Calculated properties

An O atom (neighbours Zn at 1.93 Å (which has 4 O), Zn at 2.04 Å (4 O), Zn at 2.09 Å (5 O), In at 2.13 Å (5 O); 2.58 Å from the defect) at an O vacancy holding one H (charge +1; as H on metal; the missing O was bonded to 2 In, 1 Ga and 1 Zn; nearest metals Ga at 2.0 Å, In at 2.3 Å, Zn at 2.3 Å, In at 2.4 Å and Zn at 3.3 Å) in InGaZnO4 (amorphous) was studied in r2SCAN (remark: not checked against measurements; a learned potential made the glass; without the cell's charged background, about 0.2 eV higher per unit of positive charge; with the core hole its sign may differ), where its initial-state ΔBE(O 1s) vs. the O mean in the defect-free film equals 0.41 eV and its ΔEB(O 1s, initial state) with respect to the same site in the defect-free cell equals 0.48 eV.